Simulation summary

r2SCAN meta-GGA run on HfTa₃Si₂ [Cmmm], (131) facet finished: surface formation energy = 2.61 J m⁻²
r2SCAN meta-GGA run on Ba₂In₂O₅ [I4₁22], (116) facet finished: surface formation energy = 0.86 J m⁻²
r2SCAN meta-GGA run on TiBeC [P63/mmc], (10-14) surface finished: surface formation energy = 2.73 J m⁻²
r2SCAN meta-GGA run on Na₂ZnGeTe₄ [I4̄], (100) facet finished: surface formation energy = 0.26 J m⁻²
r2SCAN meta-GGA run on RuIrSn₈ [C222], (130) facet finished: surface formation energy = 0.81 J m⁻²
r2SCAN meta-GGA run on Sc₄Zr₂Cu₈Be₁₂Zn₃ [C2/m], (110) facet finished: surface formation energy = 1.97 J m⁻²
r2SCAN meta-GGA run on ErPt₃Ga₂ [P6₃/mmc], (101̄2) facet finished: surface formation energy = 1.51 J m⁻²
r2SCAN meta-GGA run on Ca2ThO3 [P63/mmc], (10-10) surface finished: surface formation energy = 1.03 J m⁻²
r2SCAN meta-GGA run on Ta₃GaGe₄As [C2], (201̄) facet finished: surface formation energy = 1.41 J m⁻²
DFT (PBEsol) run on Ni₂Ge [P6̄2m], (101̄1) facet, spin-restricted finished: surface formation energy = 1.64 J m⁻²
r2SCAN meta-GGA run on ZnAlMoO₄ [P4̄m2], (211) facet (remark: may be polar) finished: surface formation energy = 1.92 J m⁻²
r2SCAN meta-GGA run on Pt₅InSi [P4/mmm], (001) facet finished: surface formation energy = 1.69 J m⁻²
r2SCAN+rVV10 run on PrIrTe [F-43m], (210) surface finished: surface formation energy = 1.13 J m⁻²
r2SCAN meta-GGA run on ZrTe [P-6m2], (10-10) surface finished: surface formation energy = 1.29 J m⁻²
r2SCAN meta-GGA run on K₃Cu₃W₂S₇ [P2₁], (100) facet finished: surface formation energy = 0.04 J m⁻²
r2SCAN meta-GGA run on W2TeSe3 [R3m], (11-20) surface finished: surface formation energy = 0.89 J m⁻²
RPBE run on Pt3Te8 [R-3], (10-10) surface finished: surface formation energy = 0.11 J m⁻²
r2SCAN meta-GGA run on Nb₆O [P1̄], (12̄0) facet finished: surface formation energy = 2.20 J m⁻²
r2SCAN+rVV10 run on PbInTeI [C2/m], (20-1) surface finished: surface formation energy = 0.27 J m⁻²
r2SCAN+rVV10 run on LaIr₂ [Fd3̄m], (111) facet finished: surface formation energy = 2.07 J m⁻²
r2SCAN meta-GGA run on RbSr₃Cu₁₁CoO₁₆ [C2/m], (110) facet (remark: may be polar) finished: surface formation energy = 0.71 J m⁻²
r2SCAN meta-GGA run on Zr₂NbGe₂ [Cmmm], (010) facet finished: surface formation energy = 1.18 J m⁻²
r2SCAN meta-GGA run on Sr₂LaN₂Cl [P3̄m1], (0001) facet finished: surface formation energy = 0.61 J m⁻²
r2SCAN meta-GGA run on CsAlAs2SeS4 [P1], (11-1) surface finished: surface formation energy = 0.30 J m⁻²
r2SCAN meta-GGA run on Ta₄Co₃Au₂ [I4/mcm], (001) facet finished: surface formation energy = 1.79 J m⁻²
r2SCAN meta-GGA run on W₂Re [C2/m], (112̄) facet finished: surface formation energy = 3.43 J m⁻²
r2SCAN meta-GGA run on Mn₇O₈ [Fm3̄m], (211) facet finished: surface formation energy = 1.27 J m⁻²
r2SCAN+rVV10 run on In₂₃MoSe₃₀S₆ [Cm], (312̄) facet finished: surface formation energy = 0.42 J m⁻²
r2SCAN+rVV10 run on GdBi₅MnGe₅Te₁₅ [Cm], (001) facet finished: surface formation energy = 0.15 J m⁻²
r2SCAN+rVV10 run on CsHf₃ZrN₅ [Pm], (001) facet (remark: perhaps lowered by a distortion) finished: surface formation energy = 0.17 J m⁻²
r2SCAN meta-GGA run on AuIn₇Ga₈Al₁₆O₄₈ [P2], (100) facet finished: surface formation energy = 0.59 J m⁻²
r2SCAN meta-GGA run on K2CdSnO4 [I-4], (101) surface finished: surface formation energy = 0.71 J m⁻²